According to HSE12s, Fe3Al (Fm-3m) (+2% biaxial strain in the (001) plane, other dimensions held) (remark: doubtful: the cells may be in different spin or electronic states, so their differences needn't come from the stated change) has a density of states within about 0.2 eV of the Fermi energy of 0.222 states/eV per atom, a spin polarization ratio near the Fermi energy of -2.26 %, a largest single-site spin moment (m_max) of 3.415 μ_B, a strain-induced change in total energy of 8.849 meV/atom and a mean in-plane normal stress in the tension-positive convention of 5.176 GPa. When unstrained Fe3Al (Fm-3m) is measured, the ordered moment is 2.14 μB (for Fe, Fe I site).

According to r2SCAN meta-GGA, C4 Nb1 Ta5 (P4/m) has a lattice parameter a of 6.185 angstrom, a c-axis length of 3.148 angstrom, a theoretical density of 14.42 g/cc, an average nearest-neighbor distance of 2.317 angstrom, a minimum distance from C to its nearest neighbors of 2.308 angstrom and a largest C–ligand distance in the first coordination shell of 2.636 angstrom.

At the DSH level, Bi2 Ca1 Mg2 (P-3m1) (at 0.5 GPa) shows a calculated band gap E_g of 1.09 eV.

At the DFT (PBEsol) level, Hf1 O1 Sc2 W1 (P4/mmm) shows a bulk modulus B_0 of 152 GPa.

At the DFT (PBEsol) level, Ta2WMoAs4 (Amm2) shows a lowest zone-center optical phonon frequency (negative if imaginary) of 78.72 1/cm, an electron-phonon coupling constant λ of 0.217 and an electron mean free path λ (300 K) of 9.749 nm.

According to HSE06 hybrid DFT, 3R-ScCuO2 has a lattice parameter a of 3.223 angstrom, a c-axis length of 17.05 angstrom, a theoretical density of 4.563 g/cc, an average nearest-neighbor distance of 1.903 angstrom, a minimum distance from O to its nearest neighbors of 1.832 angstrom and a largest O–ligand distance in the first coordination shell of 1.832 angstrom. As measured, it has a = 3.22, c = 17.099 Å (delafossite).

At the optB86b-vdW level, V2TiWS8 (Pmm2) shows a magnetic moment of 0.11 μB/atom.

At the DFT (PBEsol) level, ceria (CeO2) (Fm-3m) (+1.5% biaxial strain in the (111) plane) shows a calculated band gap E_g of 1.92 eV. Experimentally, unstrained CeO2 (Fm-3m) has a band gap of 3.19 eV.

At the HSE06 hybrid DFT level, Ir1 W1 (P4/mmm) (remark: doubtful: it includes the strain energy of another functional's geometry) shows a formation enthalpy of -0.34 eV per atom.

According to PET-MAD-S 1.6+D3(BJ) (machine-learned potential), stannite Cu2HgSiTe4 (I-42m) (+3% biaxial strain in the (110) plane, other dimensions held) has a lowest zone-center optical phonon frequency (negative if imaginary) of 36.16 1/cm.

At the r2SCAN meta-GGA level, Bi2GaO4F (C2/m) shows a V/N of 13.1 Å³ per atom.

At the r²SCAN+D3(BJ)-ATM level, O7 Sb4 (P-1) shows a formation enthalpy of -1.44 eV per atom.

According to r2SCAN meta-GGA, Li2 Se2 Sr1 (P-3m1) has an average electron effective mass of 0.62 m_e.

At the MS1 level, Au3 K1 S2 (P-3m1) shows an average electron effective mass of 0.31 m_e.

At the HSE06 hybrid DFT level, NaLiBe2Sb2 (P-3m1) (+3.6% uniaxial strain along [11-20]) (remark: without LO-TO splitting) shows a top zone-centre optical mode of 484 1/cm.

At the r2SCAN meta-GGA level, Cs2PtF6 (cesium hexafluoroplatinate(IV)) (Fm-3m) shows a formation enthalpy of -2.40 eV per atom.